Calculated properties

With HSE06, we obtain for tetragonal La2NiAs2 (#139) an atomic volume of 26.8 Å³ per atom.